Computed values

Crystal  Symmetry  Theory  Result
Nb2AuN  Cmcm, No. 63  r2SCAN  elastic tensor component C11 299 GPa; elastic tensor component C12 196 GPa; elastic tensor component C13 101 GPa; elastic tensor component C22 327 GPa; elastic tensor component C23 178 GPa; elastic tensor component C33 395 GPa
La3Co2In3  C2/m, No. 12  r2SCAN  elastic tensor component C44 46.8 GPa; elastic tensor component C55 6.4 GPa; elastic tensor component C66 35.8 GPa; elastic tensor component C15 12.7 GPa; elastic tensor component C25 -7.4 GPa; elastic tensor component C35 1.4 GPa
Ta10Nb  C2/m  r2SCAN  elastic tensor component C44 70.0 GPa; elastic tensor component C55 65.5 GPa; elastic tensor component C66 68.1 GPa; elastic tensor component C15 4.6 GPa; elastic tensor component C25 -0.3 GPa; elastic tensor component C35 -4.3 GPa
Y3TaRu4  P4/mmm, No. 123  r2SCAN  elastic tensor component C11 283 GPa; elastic tensor component C12 86.9 GPa; elastic tensor component C13 87.0 GPa; elastic tensor component C33 250 GPa; elastic tensor component C44 53.1 GPa; elastic tensor component C66 52.6 GPa
Ca11Ga7  Fm-3m  r2SCAN  elastic tensor component C11 62.9 GPa; elastic tensor component C12 22.2 GPa; elastic tensor component C44 25.7 GPa
Ca2AgZnN  P21/m, No. 11  r2SCAN  elastic tensor component C11 71.2 GPa; elastic tensor component C12 39.4 GPa; elastic tensor component C13 48.5 GPa; elastic tensor component C22 78.7 GPa; elastic tensor component C23 35.3 GPa; elastic tensor component C33 73.4 GPa
Ba2PdAuBi2  P-6m2, No. 187  r²SCAN+rVV10  elastic tensor component C11 99.0 GPa; elastic tensor component C12 61.2 GPa; elastic tensor component C13 22.7 GPa; elastic tensor component C33 61.0 GPa; elastic tensor component C44 22.1 GPa
C14H20MnN2O10  P-1, No. 2  r²SCAN+rVV10  elastic tensor component C44 7.1 GPa; elastic tensor component C55 9.1 GPa; elastic tensor component C66 10.9 GPa; elastic tensor component C14 0.9 GPa; elastic tensor component C15 1.9 GPa; elastic tensor component C16 3.1 GPa
Zr6GaTe  I4/mmm, No. 139  r2SCAN  elastic tensor component C11 188 GPa; elastic tensor component C12 58.5 GPa; elastic tensor component C13 73.4 GPa; elastic tensor component C33 150 GPa; elastic tensor component C44 63.8 GPa; elastic tensor component C66 10.4 GPa
CrSbS3  P21/m  r²SCAN+rVV10  elastic tensor component C11 99.9 GPa; elastic tensor component C12 31.6 GPa; elastic tensor component C13 17.5 GPa; elastic tensor component C22 121 GPa; elastic tensor component C23 18.0 GPa; elastic tensor component C33 40.5 GPa
Tb6RhBr10  P-1, No. 2  r²SCAN+rVV10  elastic tensor component C44 14.1 GPa; elastic tensor component C55 12.3 GPa; elastic tensor component C66 12.4 GPa; elastic tensor component C14 1.2 GPa; elastic tensor component C15 0.7 GPa; elastic tensor component C16 -1.4 GPa
Co2NiGe2  Pmma, No. 51  r2SCAN  elastic tensor component C11 354 GPa; elastic tensor component C12 108 GPa; elastic tensor component C13 104 GPa; elastic tensor component C22 336 GPa; elastic tensor component C23 136 GPa; elastic tensor component C33 339 GPa